Within r²SCAN+rVV10, isolated Mn(ads) on biaxially strained Ta(110) (ε = −1.5%, compressive) is found to have a distance to the nearest Ta atom (at the easiest hop's saddle) of 2.66 Å, a height above the clean surface's outermost atom (at the easiest hop's saddle) of 2.17 Å, a Bader charge (at the easiest hop's saddle) of 0.10 e and a magnitude of its Hirshfeld spin moment (at the easiest hop's saddle) of 4.48 μB.